DFT results

monoclinic P21/c HfO2 doped with 6.25% Sn on the cation sites, clamped to the polar phase's (001) plane at +2% biaxial strain, in its own lowest orientation, one quasi-random Hf30Sn2O64 cell by r2SCAN+rVV10 (remark: not checked against measurements) => minimum pseudocubic lattice parameter 5.112 Å, middle pseudocubic lattice parameter 5.116 Å, maximum pseudocubic lattice parameter 5.340 Å
Si(100)-(2×1):H with one H per dimer atom, etch step (*Si)2(*SiH)Si(CH3) + H2O(g) → (*Si)2Si(CH3)(OH) + *SiH2 (H2O breaking the Si-Si dimer bond), 1.18 nm² cell by rev-vdW-DF2//r2SCAN+rVV10 (remark: r2SCAN+rVV10 missed its lab check on barriers) => activation barrier relative to the adsorbed reactants 1.46 eV, ΔE_TS vs. isolated reactants 1.28 eV, backward activation energy E_a,b 1.88 eV, overall reaction barrier, taken as the greatest climb from any state to one after it 1.46 eV
boron at the Σ11 (113)[1-10] symmetric tilt boundary of body-centered cubic Mo, most stable site, one solute atom per 0.99 nm² by r2SCAN => distance between the boron solute and its closest molybdenum neighbor 2.20 Å, B solute charge from Bader analysis -1.14 e, atomic volume of the B solute (Voronoi) 10.5 Å³
HfO2 with the antipolar Pbca structure, clamped to the polar phase's (011) plane at -2% biaxial strain, in its own lowest orientation by HSE06 on r2SCAN+rVV10 geometries (remark: not checked against measurements) => calculated band-gap energy 6.11 eV
second intermediate in the aqueous cleavage of the Si-Si bond of SiH2(SiH3)-SiH3 (a cluster model of silicon) by F⁻, 3 further explicit waters, etchant at 1 mol/L, associative path; at this point: with the bond broken and a new group on the center by B3LYP-D4/C-PCM => internuclear distance of the scissile Si–Si bond to the leaving group 3.488 Å, length of the new Si-F bond 1.675 Å, angle subtended at the central atom by the added group and the leaving group 163 °
NbPtSi (Pnma), r2SCAN structure, axes b < a < c by LAK => product of bulk resistivity and electron mean free path for current along a, with constant mean free path 26.4 ×10⁻¹⁶ Ω m², ρλ along the b axis at constant λ 17.9 ×10⁻¹⁶ Ω m², ρλ along the c axis at constant λ 17.9 ×10⁻¹⁶ Ω m², resistivity-mean free path product ρλ in the constant-λ approximation (from the orientationally averaged conductivity) 20.0 ×10⁻¹⁶ Ω m²
dried amorphous SiO2 with strained, exposed Si sites and 1.4 free OH/nm², band of the O-H stretch of OH bonded to Si (one mode per cell) at the reacting site before the step O-H* + HfCl4 → O-HfCl3* + HCl, 1.5 nm² cell by rev-vdW-DF2 (remark: one small patch, and a learned potential made the glass) => average length of the stretching bonds 0.970 Å
InP (F-43m), in shear on (001) along [110], other stresses relaxed by r2SCAN => linear-elastic shear modulus 46 GPa